According to optB88-vdW//r2SCAN+rVV10, the reaction Si-H* + GeH4 → Si-GeH3* + H2 on Si(100)-(2×1):H with one H per dimer atom (1.18 nm² supercell) (remark: r2SCAN+rVV10 missed its lab check on barriers; a lower path may exist) has an activation barrier relative to the adsorbed state of 2.21 eV and a transition-state level, with the zero of energy at the separated reactants of 1.94 eV.
According to HSE06-D3(BJ)//r2SCAN+rVV10 with a CCSD(T) cluster correction, the etch step (*O)2SiF2 + CF2(g) → (*O)SiF2-CF2-*O (CF2 inserting into the Si-O back bond) on a-SiO₂ with a surface fluorine concentration of 4.1 at./nm² (starting coordination of one Si at the site: 2 F at 1.56, 1.58 Å + 2 O at 1.60, 1.61 Å, scissile bond 1.61 Å, A_cell = 1.45 nm²) (remark: r2SCAN+rVV10 missed its lab check on barriers; one patch of a glass that a learned potential made; one site of one small amorphous model; the surface is metastable, as it has a lower form) has an Ea (from the adsorbed state) of 0.87 eV, a transition-state energy minus the sum of the isolated reactant energies of 0.67 eV, an Ea,rev of 1.04 eV and an effective barrier (largest energy rise from an earlier to a later state along the pathway) of 0.87 eV.
At the HSE06-D3(BJ)//r2SCAN+rVV10 level, the etch step (*N)2(*NH)Si(NH2) + HF(g) → (*N)2SiF(NH2)···*NH2 (HF adding across the Si-N back bond (to *NH)) on β-Si₃N₄(0001) surface with 6.0 NH₂ and 6.0 NH groups per nm² (1.50 nm² surface cell) (remark: r2SCAN+rVV10 missed its lab check on barriers; a higher saddle may lie on the way; the saddle covers only part of the step) shows an Ea from the adsorbed state of 1.45 eV, a relative energy of the transition state, with the separated reactants as zero of 0.72 eV and a reverse reaction barrier of 0.34 eV.
At the RPBE//r2SCAN+rVV10 level, the reaction SiH3* → SiH2* + H* (decomposition of an adsorbed fragment; the group's H moves to a surface Si atom that is three or more bonds from its site, and its Si atom bonds to a surface Ge atom that is two bonds from its site) at the two atoms of one dimer (Si-SiH3 and Si-H) on otherwise uncovered Si₀.₅Ge₀.₅(001)-2×1, commensurate with the silicon lattice at −2.0% strain (2.36 nm² surface cell) (remark: r2SCAN+rVV10 missed its lab check on barriers; a spin crossing wasn't calculated; a state with two lone dangling bonds may have a lower, spin-polarized form; a structure isn't fully relaxed; one random arrangement of the alloy; the reference surface relaxed to a lower form) shows a barrier height of 1.28 eV and an Ea,rev of 1.01 eV.